First-principles data

When O-site N near the a-SiO2/a-InGaZnO4 interface (site with 1 Ga, 1 In and 2 Zn neighbors in amorphous InGaZnO4, 3.0 Å away from interface 1) is calculated with r2SCAN (remark: one site in one model; the glass itself may hold the carrier; includes a wider rearrangement of the stack; not converged with the cell's size; an unsure charge correction; the same calculation in HSE06 missed its lab check), the transition level above valence band of amorphous InGaZnO4 (+5/-1) is 1.39 eV. When a Ga atom (bonded to 4 O; 3.96 Å from the defect) at an O vacancy (charge +2; the missing O was bonded to 1 In and 2 Ga; nearest metals Ga at 2.4 Å, In at 2.5 Å, Ga at 2.5 Å, Zn at 2.9 Å and Zn at 3.3 Å) in amorphous In-Ga-Zn oxide (In:Ga:Zn = 1:3:2) is calculated with LAK on r²SCAN geometries (remark: such values missed their lab check; a learned potential made the glass; the sign means little, as η is near 1), the quadrupole coupling C_Q of ⁷¹Ga is -19.9 MHz. When the band of the bend of OH bonded to Ga and In (the 4th highest in wavenumber of 4 such; one mode per cell) at the reacting site before the step O-H* + O-AlCl2* → (O)2AlCl* + HCl (earlier: AlCl3 monomer binds at O-H and loses Cl as HCl) on amorphous InGaZnO4 surface model (OH coverage = 6.9 nm⁻²) (in-plane cell area of 1.2 nm²) is calculated with rev-vdW-DF2 (remark: not checked against measurements; one small patch, and a learned potential made the glass; other bonds also changed, which the equation doesn't show), the infrared intensity (per cell, field normal to the surface) is 1.9 km/mol. When an O atom (neighbours Ga at 1.85 Å (which has 4 O), In at 2.06 Å (5 O), In at 2.14 Å (5 O); 2.33 Å from the defect) at an O vacancy (charge +2; the missing O was bonded to 2 In and 1 Ga; nearest metals In at 2.5 Å, Ga at 2.6 Å, In at 2.6 Å, In at 3.2 Å and In at 3.5 Å) in a-In–Ga–Zn–O with cation ratio In:Ga:Zn = 4:1:1 (broadened by 1 eV, energy scale aligned to the experimental peak of ZnO) is calculated with LAK with a full core hole on r²SCAN geometries (remark: such values missed their lab check; a learned potential made the glass), the onset of the O K-edge absorption (where the cross-section reaches 0.25 Mb) is 531.96 eV, the centroid of the O K-edge absorption (over 528 to 548 eV) is 538.35 eV, the peak energy of the O K-edge absorption (1st of 3 peaks) is 533.5 eV, the peak energy of the O K-edge absorption (2nd of 3 peaks) is 538.4 eV and the peak energy of the O K-edge absorption (3rd of 3 peaks) is 544.1 eV. When P on C's site next to Ti on Si's site in 4H-SiC [P63mc] (on the quasi-cubic site of C and the quasi-cubic site of Si, net spin 0 μB at charge +1 and 1 μB at charge 0) is calculated with HSE06 (remark: from an extrapolated curve; such barriers missed their lab check, and real ones can be far lower), the classical capture barrier from the configuration-coordinate curves (electron capture at charge +1) is 0.12 eV. We ran PBEsol on the band of the bend of CH bonded to two C and Ru (the 5th highest in wavenumber of 5 such; one mode per cell) at the reacting site after the step Si-H* + Ru(EtCp)(dmpd) → Si-Ru(EtCp)* + Hdmpd (dmpd = 2,4-dimethylpentadienyl) on Si(100)-(2×1) with the dangling bond of each dimer atom saturated by H (in-plane cell area of 1.2 nm²) (remark: not checked against measurements; the product may have lower forms; rough, from few k-points) and found that its infrared intensity (per cell, summed over both in-plane directions) is 1.3 km/mol. We ran HSE06 on Cr(Hf) in HfZrO4 [#7] (total magnetic moment 3 μB for q = -1 and 4 μB for q = -2) (remark: the host also self-traps holes; such barriers missed their lab check, and real ones can be far lower) and found that its classical capture barrier from the configuration-coordinate curves (hole capture at charge -2) is 2.02 eV and its Marcus capture barrier (hole capture at charge -2) is 1.34 eV. When B interstitial migration in WC [#187] (on the way B takes a site of C and pushes that atom out, at the highest saddle for diffusion within the (001) plane, B next to 1 C, host C displaced off the lattice sites) is calculated with r2SCAN, the Bader charge of B is -0.05 e and the Bader volume of B is 6.5 Å³. We ran ωB97M-V/C-PCM//B3LYP-D4 on F⁻-induced Si–O bond scission of Si(OH)3-OH in water (6 additional explicit water molecules, 1 M etchant, associative mechanism) (remark: this method missed its lab check; the change with temperature is unreliable) and found that its log10 of the Eyring rate per bond in s⁻¹ (80 °C, 1 mol/L of etchant) is 2.4. We ran HSE06 on a Hf(Si)-S(O) pair in alpha-quartz SiO2 [#154] (charge +1, spin 1/2, about C1 symmetry, nucleus: S with 1 Si at 2.13 Å and 1 Hf at 2.74 Å, part of the defect and with the most spin) and found that its quadrupole coupling eQVzz/h of ³³S is -39.5 MHz, its field-gradient asymmetry η is 0.78, its net spin on the atom (in its Voronoi cell) is 0.873 electrons, its net s spin on the atom (in its PAW sphere) is 0.017 electrons, its net p spin on the atom (in its PAW sphere) is 0.523 electrons and its net d spin on the atom (in its PAW sphere) is 0.001 electrons. When the reaction Zn-O + H2 → Zn-H + H-O of one molecule with one Zn-O bond in ZnSnO3 in the amorphous state (at one typical 2.06 Å bond of the attacked ZnO5 unit, leaving-group O attached to 2 Sn and 2 Zn, its other bonds at 104°, 109° and 110° to this one) is calculated with r²SCAN+rVV10 (remark: not checked against measurements; a learned potential made the glass; the search is unsure in glasses with a metal), the energy of the molecule beside the bond before it reacts (relative to the free gas and the empty glass) is 0.78 eV. We ran ωB97X-D3(BJ) on the gas-phase protolysis WHCp2Cl + HCl → WCp2Cl2 + H2 and found that its activation entropy at 298 K and 1 bar (from separated reactants, singlet path) is -134.3 J/(mol K) and its zero-point contribution to the activation enthalpy (from separated reactants, singlet path) is 0.7 kJ/mol. When the reaction Al-O + NH3 → Al-NH2 + H-O of one molecule with one Al-O bond in Al3O3N in the amorphous state (O bound to 3 Al is displaced from Al with 3 O and 2 N ligands, at a single representative 1.98 Å bond forming Al–O–Al angles of 88° and 123°) is calculated with r²SCAN on r²SCAN+rVV10 geometries (remark: the same calculation in r2SCAN+rVV10 missed its lab check on reaction energies; a learned potential made the glass; other bonds change too; the search is unsure in glasses with a metal), the reaction energy (from the free gas and the empty glass, negative if favourable) is 2.68 eV. We ran r²SCAN+rVV10 on Sn-doped polar orthorhombic HfO2 (Pca2₁) with Sn on 6.25% of cation sites (epitaxial constraint: polar phase (001), biaxial strain -2%, orientation of lowest energy for this phase, 1 SQS, Hf30Sn2O64) (remark: not checked against measurements) and found that its shortest edge of the pseudocubic cell is 4.915 Å, its middle edge of the pseudocubic cell is 5.130 Å and its longest edge of the pseudocubic cell is 5.253 Å. We ran HSE06 on V_In near the Al2O3/In0.5Ga0.5As(110) interface (2.6 Å deep in In0.5Ga0.5As at the lower interface 2, In0.5Ga0.5As(110)/Al2O3, 4 As neighbours) (remark: one site in one model; one charge is only metastable; includes a wider rearrangement of the stack; the defect moves or rebonds away from this site; not converged with the cell's size; a charge may be bound only by the small cell; an unsure charge correction; this method missed its lab check) and found that its transition level above valence band of In0.5Ga0.5As (-1/-3) is 0.82 eV, its transition level below conduction band of In0.5Ga0.5As (-1/-3) is -0.30 eV, its transition level above valence band of amorphous Al2O3 (-1/-3) is 4.12 eV and its transition level below conduction band of amorphous Al2O3 (-1/-3) is 1.32 eV. We ran RPBE on r²SCAN+rVV10 geometries on Sr adatom on free-standing single-layer 1T-PtSe2 with a V_Pt monovacancy (remark: the same calculation in r2SCAN+rVV10 missed its lab check; the atom pulls one of the sheet's from its place) and found that its energy relative to the free atom (at the transition state for passing through) is -2.57 eV and its energy relative to an adatom on the pristine sheet (at the transition state for passing through) is -0.87 eV.